Computed values

the gas-phase ion-pair formation e⁻ + NbO(OH) → Nb(OH)⁺ + O⁻ + e⁻ was studied in CCSD(T)//ωB97X-D3(BJ) (remark: not checked against measurements; some of this molecule's thresholds have a large triples correction), where its thermochemical onset at 0 K equals 12.72 eV.
Within CCSD(T)//ωB97X-D3(BJ), the gas-phase dissociative ionization e⁻ + SiH2(OEt) → SiH2⁺ + OEt + 2 e⁻ (remark: not checked against measurements; a structure keeps a stray imaginary mode) is found to have a thermochemical onset at 0 K of 12.83 eV.
the electron-induced loss of a singly charged fluorine cation from gas-phase AlF₂Br leaving neutral AlFBr and 2 free electrons was studied in PBE0-D3(BJ)//ωB97X-D3(BJ) (remark: not checked against measurements), where its thermochemical onset at 0 K equals 23.74 eV.
the gas-phase ion-pair formation e⁻ + FeCpH(CO) → FeH(CO)⁺ + Cp⁻ + e⁻ was studied in ωB97M-V//ωB97X-D3(BJ) (remark: not checked against measurements), where its thermochemical onset at 0 K equals 9.00 eV.
Within B2GP-PLYP-D3(BJ)//ωB97X-D3(BJ), the gas-phase dissociative ionization e⁻ + SiMe2Ph → SiMePh⁺ + CH3 + 2 e⁻ (remark: not checked against measurements) is found to have a thermochemical onset at 0 K of 9.92 eV.
Within PBE0-D3(BJ)//ωB97X-D3(BJ), the gas-phase ion-pair dissociation e⁻ + WOBr₂ → WBr₂⁺ + O⁻ + e⁻ (remark: not checked against measurements; a ground state's spin is unsure) is found to have a thermochemical onset at 0 K of 13.98 eV.
the gas-phase dissociative ionization e⁻ + SiCl3(StBu) → SiCl2(StBu)⁺ + Cl + 2 e⁻ was studied in B2GP-PLYP-D3(BJ)//ωB97X-D3(BJ) (remark: not checked against measurements), where its thermochemical onset at 0 K equals 11.33 eV.
Within PBE0-D3(BJ)//ωB97X-D3(BJ), the gas-phase dissociative electron attachment e⁻ + AlCpCl2 → AlCpCl + Cl⁻ (remark: not checked against measurements) is found to have a thermochemical onset at 0 K of 1.20 eV.
Within PBE0-D3(BJ)//ωB97X-D3(BJ), the gas-phase dissociative ionization e⁻ + TeMeBr → TeBr + CH3⁺ + 2 e⁻ (remark: not checked against measurements) is found to have a thermochemical onset at 0 K of 12.16 eV.
the gas-phase ion-pair dissociation e⁻ + C₂F₅COF → CF₃CF₂CO⁺ + F⁻ + e⁻ (parent molecule: pentafluoropropionyl fluoride) was studied in PBE0-D3(BJ)//ωB97X-D3(BJ) (remark: not checked against measurements), where its thermochemical onset at 0 K equals 10.43 eV.
the gas-phase dissociative ionization e⁻ + V(O)Me2 → VMe2⁺ (rearranged) + O + 2 e⁻ was studied in B2GP-PLYP-D3(BJ)//ωB97X-D3(BJ) (remark: not checked against measurements), where its thermochemical onset at 0 K equals 13.25 eV.
the gas-phase ion-pair formation e⁻ + GeMe3(NSi2H6) → GeMe3⁺ + NSi2H6⁻ + e⁻ was studied in r2SCAN-D4//ωB97X-D3(BJ) (remark: not checked against measurements), where its thermochemical onset at 0 K equals 7.39 eV.
the gas-phase dissociative ionization e⁻ + Ru(tBu-dad) → Ru + tBu-dad⁺ + 2 e⁻ (tBu-dad: 1,4-di-tert-butyl-1,4-diazabutadiene) was studied in ωB97M-V//ωB97X-D3(BJ) (remark: not checked against measurements; a ground state's spin is unsure; an atom's spin-orbit lowering may be too small), where its thermochemical onset at 0 K equals 10.64 eV.
Within ωB97M-V//ωB97X-D3(BJ), the gas-phase dissociative electron attachment e⁻ + SnOBr2 → SnBr2⁻ + O (remark: not checked against measurements) is found to have a thermochemical onset at 0 K of 0.55 eV.
non-resonant production of the Mg⁺/Br⁻ ion pair by electron impact on gaseous MgBr was studied in B2GP-PLYP-D3(BJ)//ωB97X-D3(BJ) (remark: not checked against measurements), where its thermochemical onset at 0 K equals 6.97 eV.
Within r2SCAN-D4//ωB97X-D3(BJ), the gas-phase dissociative electron attachment e⁻ + YH(vinyl)2 → Y(vinyl)2 + H⁻ (remark: not checked against measurements) is found to have a thermochemical onset at 0 K of 2.33 eV.
the gas-phase dissociative electron attachment e⁻ + Sc(OMe)3 → Sc(OMe)2⁻ + OCH3 was studied in r2SCAN-D4//ωB97X-D3(BJ) (remark: not checked against measurements), where its thermochemical onset at 0 K equals 4.19 eV.
electron attachment to an isolated WF(OH) molecule with dissociation into neutral WF and the OH⁻ anion was studied in CCSD(T)//ωB97X-D3(BJ) (remark: not checked against measurements; a ground state's spin is unsure), where its thermochemical onset at 0 K equals 3.64 eV.
the gas-phase dissociative ionization e⁻ + MgMeCl → MgCl + CH3⁺ + 2 e⁻ was studied in r2SCAN-D4//ωB97X-D3(BJ) (remark: not checked against measurements), where its thermochemical onset at 0 K equals 12.61 eV.
Within B2GP-PLYP-D3(BJ)//ωB97X-D3(BJ), the gas-phase ion-pair formation e⁻ + tBuF → CH3CFCH3⁺ + CH3⁻ + e⁻ (parent molecule: tert-butyl fluoride) (remark: not checked against measurements) is found to have a thermochemical onset at 0 K of 10.84 eV.
Within PBE0-D3(BJ)//ωB97X-D3(BJ), the neutral H loss channel in DEA to gaseous AlH₃(NH₃) leaving AlH₂(NH₃)⁻ as a loosely bound complex (remark: not checked against measurements) is found to have a thermochemical onset at 0 K of 3.28 eV.
Within CCSD(T)//ωB97X-D3(BJ), the gas-phase dissociative ionization e⁻ + GaCl(OiPr) → GaCl + OiPr⁺ (rearranged) + 2 e⁻ (remark: not checked against measurements) is found to have a thermochemical onset at 0 K of 7.28 eV.
Within ωB97M-V//ωB97X-D3(BJ), dissociative electron ionisation of isolated Rh(PF₃) (products: Rh, PF₃⁺, 2 e⁻) (remark: not checked against measurements; a ground state's spin is unsure; an atom's spin-orbit lowering may be too small) is found to have a thermochemical onset at 0 K of 13.67 eV.
the gas-phase dissociative electron attachment e⁻ + AsH2(iPr) → AsH(iPr)⁻ + H was studied in ωB97M-V//ωB97X-D3(BJ) (remark: not checked against measurements), where its thermochemical onset at 0 K equals 2.04 eV.
the gas-phase DEA pathway of CHF₂CF₂ with CHF₂⁻ as the ionic fragment and CF₂ as the neutral fragment (parent molecule: 1,1,2,2-tetrafluoroethyl radical) was studied in B2GP-PLYP-D3(BJ)//ωB97X-D3(BJ) (remark: not checked against measurements), where its thermochemical onset at 0 K equals 1.74 eV.
Within B2GP-PLYP-D3(BJ)//ωB97X-D3(BJ), the gas-phase ion-pair dissociation e⁻ + Mo(O)H₂ → MoH₂⁺ (rearranged) + O⁻ + e⁻ (remark: not checked against measurements) is found to have a thermochemical onset at 0 K of 12.23 eV.
the electron-induced loss of a singly charged bromine cation from gas-phase AsBr₃ leaving neutral AsBr₂ and 2 free electrons was studied in B2GP-PLYP-D3(BJ)//ωB97X-D3(BJ) (remark: not checked against measurements), where its thermochemical onset at 0 K equals 14.20 eV.
the gas-phase dissociative ionization e⁻ + ZnH(NHtBu) → Zn(NHtBu) + H⁺ + 2 e⁻ was studied in B2GP-PLYP-D3(BJ)//ωB97X-D3(BJ) (remark: not checked against measurements), where its thermochemical onset at 0 K equals 16.97 eV.
Within PBE0-D3(BJ)//ωB97X-D3(BJ), the gas-phase ion-pair formation e⁻ + Si(O)MeF → SiOF⁻ + CH3⁺ + e⁻ (remark: not checked against measurements) is found to have a thermochemical onset at 0 K of 10.87 eV.
Within PBE0-D3(BJ)//ωB97X-D3(BJ), the gas-phase DEA channel TiF₄(py) + e⁻ → F⁻ + TiF₃(py) (py: pyridine) (remark: not checked against measurements) is found to have a thermochemical onset at 0 K of 1.97 eV.
Within r2SCAN-D4//ωB97X-D3(BJ), the dissociative attachment process e + RuOBr₂ → O⁻ + RuBr₂ in the gas phase (remark: not checked against measurements; a ground state's spin is unsure) is found to have a thermochemical onset at 0 K of 3.17 eV.
Within PBE0-D3(BJ)//ωB97X-D3(BJ), the gas-phase dissociative electron attachment e⁻ + Ru(acac)(CO) → Ru(CO) + acac⁻ (acac: acetylacetonato) (remark: not checked against measurements) is found to have a thermochemical onset at 0 K of 1.07 eV.